Q: What does PBE give for In5AlP6 in Pm?
A: The a-axis length is 7.209 Å, the lattice constant b is 4.160 Å and the lattice parameter c is 10.19 Å.

Q: What does PET-OMat-S (machine-learned potential) give for a neutral missing gallium atom (next to 4 N) in trigonal Ga2NP in P3m1 (pure-element reservoirs, 32-atom supercell)?
A: The E_f is 4.46 eV.

Task: estimate the r²SCAN result for a neutral missing tellurium atom in zinc-blende ZnTe (supercell of 32 atoms).
Answer: average displacement of first-nearest-neighbor atoms away from the defect site -0.106 Å and maximum host-atom displacement 0.910 Å

Q: What does PBEsol give for the (0001) face of trigonal tin dioxide in P3221 (10.4 Å thick)?
A: The E_vac − E_CBM is 5.58 eV.
As measured, SnO2 (P42/mnm) has an electron affinity of 4.3 eV.

Task: estimate the RPBE result for monoclinic In4TeSe2S in Pm (remark: doubtful: it includes the strain energy of another functional's geometry).
Answer: enthalpy of formation -0.44 eV per atom

Q: What does LDA give for the (010) face of monoclinic Ti2N2O in Cc (10.2 Å thick) (remark: doubtful: it includes the strain energy of another functional's geometry)?
A: The surface energy is 1.62 J/m2.

Task: estimate the AM05 result for a manganese substitutional on iron (13-fold site) in tetragonal diiron phosphide in P4/nmm (x_Mn = 25%).
Answer: electronic DOS in a window of about ±0.4 eV centered on the Fermi energy 1.019 states/eV per atom, spin polarization around the Fermi energy -46.20 %, total spin magnetic moment of the cell 6.688 μB and max. atomic spin moment ms 2.756 μB

Task: estimate the PBE result for a neutral missing germanium atom (next to 1 Ge and 3 Si) in monoclinic Ge3Si5 in C2/c (supercell of 32 atoms) (remark: doubtful).
Answer: total spin magnetic moment of the cell 0.224 μB and max. atomic spin moment ms 0.049 μB

Task: estimate the r²SCAN result for an ultrathin sheet of monoclinic SnGeS2 in P21/m (2 monolayers).
Answer: E_vac − E_CBM 3.84 eV

Q: What does r²SCAN give for an ultrathin sheet of orthorhombic Ge2NBr in Pmn21 (2 monolayers)?
A: The valence band maximum below the vacuum level is 5.68 eV.

Task: estimate the PBE result for neutral copper on the indium site (site 2 of 2) in tetragonal In2CuLiSe4 in I-4 (pure-element reservoirs, 32-atom supercell).
Answer: E_f 1.76 eV

Q: What does r²SCAN give for Ti2CoCuSb2 in R3m (remark: doubtful)?
A: The electronic DOS in a window of about ±0.2 eV centered on the Fermi energy is 0.770 states/eV per atom.

Q: What does HSE06 give for a sheet of MoW2Se3Te3 (remark: doubtful: it includes the strain energy of another functional's geometry)?
A: The ΔE_mix vs. isostructural 2D WSeTe and 2D MoSeTe is -1.958 meV atom⁻¹.

Q: What does PBE give for triclinic InB2Al3N6 in P1 (remark: doubtful: the cells may differ in a second way, such as a distortion that only some of them made, so their differences needn't come from the stated change)?
A: The CBM effective mass is 0.47 m₀.

Q: What does MACE-MPA-0 (machine-learned potential) give for neutral interstitial hydrogen in rhombohedral GeSi7 in R3m (32-atom supercell, Ge-rich conditions)?
A: The E_f is 0.97 eV.

Task: estimate the PBE result for orthorhombic Al4GaP3As2 in Imm2.
Answer: polycrystalline longitudinal elastic wave velocity vl 6.497 km/s, vt (polycrystal) 3.739 km/s and elastic Debye temperature θD 441.8 K

Task: estimate the PBE result for hexagonal dinickel germanide in P63/mmc.
Answer: volume per atom 11.9 Å^3/atom

Task: estimate the PBE result for the (11-20) face of rhombohedral AlScCTe in R3m (7.6 Å thick) (remark: doubtful: it includes the strain energy of another functional's geometry).
Answer: surface energy 0.61 J/m2

Q: What does LDA give for a thin (110)-oriented layer of Ca2SrF6 (≈10-Å-thick layer, film plane {111} in the underlying cubic frame, outermost F exchanged for Br)?
A: The calculated electronic band gap is 3.89 eV.

Task: estimate the PBE result for the (110) face of cubic aluminum antimonide (6.5 Å thick) (remark: doubtful: the gap is so narrow that the bands may be crossed or inverted).
Answer: calculated electronic band gap 0.06 eV
Experiment gives bulk AlSb (F-43m) a band gap of 1.62 eV (300 K).

Task: estimate the PBEsol result for W3Mo2 in C2/m.
Answer: electronic DOS in a window of about ±0.2 eV centered on the Fermi energy 0.519 states/eV per atom

Task: estimate the PBE+D3(BJ) result for a sheet of Al2SeS in R3m (1 layer).
Answer: calculated minimum direct energy gap 2.705 eV

Task: estimate the revTPSS result for cubic ZnSrBaTeO6 in F-43m (remark: doubtful: the cell and its end members may not have kept one structure).
Answer: ΔE_mix vs. Fm-3m Ba2ZnTeO6 and Fm-3m Sr2ZnTeO6 7.123 meV atom⁻¹

Task: estimate the r²SCAN result for neutral indium on the bismuth site in rhombohedral bismuth indate in R32 (pure-element reservoirs, 30-atom supercell) (remark: doubtful: it includes the strain energy of another functional's geometry).
Answer: E_f -1.61 eV

Task: estimate the PBE result for orthorhombic Zr3HfC3N in Amm2.
Answer: electronic DOS in a window of about ±0.4 eV centered on the Fermi energy 0.196 states/eV per atom and ΔE_mix vs. Cmmm HfZr3N4 and Cmmm HfZr3C4 -41.45 meV atom⁻¹

Task: estimate the HSEsol result for Nb substituting for Zr in ZrO2 in P42/nmc (1 in 8).
Answer: calculated largest Eg near the Fermi energy 3.278 eV, calculated occupied-unoccupied gap 1.492 eV, total spin magnetic moment of the cell 1 μB and max. atomic spin moment ms 0.769 μB
Experimentally, undoped ZrO2 (tetragonal, P42/nmc) has a band gap of 5.8 eV.

Task: estimate the HSE06@PBE result for the (10-10) face of cadmoselite (cadmium selenide) (11.2 Å thick).
Answer: E_vac − E_CBM 4.26 eV
In the lab, CdSe (P63mc) shows an electron affinity of 4.95 eV (approximate value).

Task: estimate the MACE-MPA-0 (machine-learned potential) result for Mg3Sn in P63/mmc.
Answer: enthalpy of formation -0.11 eV per atom

Task: estimate the PBE+D3(BJ) result for the (110) face of B1 sodium chloride (16.1 Å thick).
Answer: calculated electronic band gap 4.32 eV
Experiment gives bulk NaCl (NaCl structure, Fm-3m) a band gap of 8.61 eV.

Q: What does HSE06 give for the (11-20) face of rhombohedral Al5P3As2 in R3m (7.9 Å thick)?
A: The calculated electronic band gap is 1.94 eV.

Q: What does PBEsol give for NbB in I4/mmm?
A: The electronic DOS in a window of about ±0.4 eV centered on the Fermi energy is 0.213 states/eV per atom.

Q: What does PBE+D3(BJ) give for a neutral missing germanium atom (next to 1 Cd and 3 Ge) in rhombohedral SnCdGe2Te2 in R3m (pure-element reservoirs, 24-atom supercell)?
A: The E_f is 1.08 eV.